Computed values

When CsPbBr₃ (space group R3̄c, No. 167) ((0001) in-plane biaxial strain of +1.5%) is calculated with HSE06, the theoretical VBM–CBM gap is 2.62 eV.
When TeAsCl (space group P6₃mc, No. 186) is calculated with HSE06+D3, the lowest ω_opt(Γ) (< 0 if imaginary) is 19.93 1/cm.
We ran r2SCAN on FeCoNi2 (space group P4/mmm) (+2% biaxial strain in the (001) plane) (remark: without LO-TO splitting) and found that its maximum zone-center phonon frequency (no LO-TO splitting) is 286 1/cm.
We ran r2SCAN on Ni₃Ge (space group I4/mmm, No. 139) and found that its cell parameter a is 3.607 Å, its c-axis length is 6.787 Å, its theoretical density is 9.354 g/cm^3 and its nearest-neighbor distance averaged over all atoms is 2.476 Å.
When NiAlGe (space group F-43m) (at 8 GPa) is calculated with HSE06, the theoretical VBM–CBM gap is 0.00 eV.
When BiSeCl (space group R3m) is calculated with rev-vdW-DF2, the atomic volume is 30.2 A^3/atom.
When SrMg2TeO6 (space group R-3) (at 2.5 GPa) is calculated with GW (G0W0@HSE06), the theoretical VBM–CBM gap is 6.43 eV.
We ran PBEsol on TiNbAu (space group P4/nmm, No. 129) (at 16 GPa) and found that its density of states N(E) averaged over approximately EF ± 0.2 eV is 0.856 states/eV per atom.
We ran HISS on TiNb₅ (space group Cmmm, No. 65) (at 7.5 GPa) and found that its density of states N(E) averaged over approximately EF ± 0.2 eV is 1.002 states/eV per atom.
We ran PBEsol on YNi₂In (space group R3̄m, No. 166) and found that its density of states N(E) averaged over approximately EF ± 0.2 eV is 0.630 states/eV per atom, its Fermi-surface average of vF is 4.770 10⁵ m/s, its arithmetic mean of the Voigt and Reuss shear moduli is 36.93 GPa, its modulus of elasticity (Hill average) is 95.62 GPa, its elastic modulus C11 is 182.7 GPa and its elastic modulus C12 is 96.18 GPa.
We ran r2SCAN on HfAuCu₄ (space group F4̄3m, No. 216) ((001) in-plane biaxial strain of +2%) (remark: without LO-TO splitting) and found that its maximum zone-center phonon frequency (no LO-TO splitting) is 325 1/cm.
We ran G0W0+BSE on RbMgAgTe₂ (space group I4̄m2, No. 119) ([001] axis strained uniaxially by +0.5%) and found that its n at 589 nm including e–h interaction is 2.664.
We ran HSE06 on Ba5SrO2Se4 (space group C2/m) and found that its theoretical density is 5.047 g/cm^3, its nearest-neighbor distance averaged over all atoms is 2.916 Å, its cell parameter a is 22.82 Å, its lattice constant b is 4.258 Å, its c-axis length is 8.012 Å and its conventional-cell β is 108.4 deg.
When Ba₃Hf₃Sb₂P₄ (space group P1̄, No. 2) is calculated with optPBE-vdW, the enthalpy of formation is -1.03 eV atom⁻¹.
When ordered SrMg₀.₅Zn₀.₅ (space group P4/mmm, No. 123) (under +1.12% shear between [100] and [001]) is calculated with HISS (remark: without LO-TO splitting), the maximum zone-center phonon frequency (no LO-TO splitting) is 162 1/cm.
When Pt₃Se₄Te₂ (space group P3m1, No. 156) ([112̄0] axis strained uniaxially by +1.6%) is calculated with HSE06+D3(BJ), the theoretical VBM–CBM gap is 0.00 eV.
We ran PET-OMat-S (machine-learned potential) on Ti₄HfC₄ (space group I4/m, No. 87) and found that its atomic volume is 11.9 A^3/atom.
We ran PBEsol on AuCu₂ (space group C2/m, No. 12) and found that its density of states N(E) averaged over approximately EF ± 0.4 eV is 0.298 states/eV per atom.
We ran SevenNet-0 (machine-learned potential) on In₆WO₁₂ (space group R3̄, No. 148) (uniaxial [0001] strain of -3.6%, laterally clamped) and found that its strain energy is 13.70 meV per atom and its σ (uniaxial, tension positive) is -9.911 GPa.
We ran AM05 on MgScSi2 (space group P4/mmm) (on the lattice of MgScGe2) and found that its density of states N(E) averaged over approximately EF ± 0.2 eV is 0.494 states/eV per atom.
We ran r2SCAN on TaAlIr₃ (space group Cmcm, No. 63) and found that its density of states N(E) averaged over approximately EF ± 0.2 eV is 0.407 states/eV per atom.
When CaY₂AlO (space group P4/mmm, No. 123) is calculated with SevenNet-0 (machine-learned potential) (remark: without LO-TO splitting), the maximum zone-center phonon frequency (no LO-TO splitting) is 293 1/cm.
When AlLa (space group Pm3̄m, No. 221) (with the lattice vectors of MgLa) is calculated with HISS, the density of states N(E) averaged over approximately EF ± 0.2 eV is 0.334 states/eV per atom and the Fermi-surface average of vF is 5.897 10⁵ m/s.
We ran r2SCAN on Co4Al3Ge (space group P4/mmm) (-2% biaxial strain in the (001) plane) and found that its atomic volume is 11.2 A^3/atom.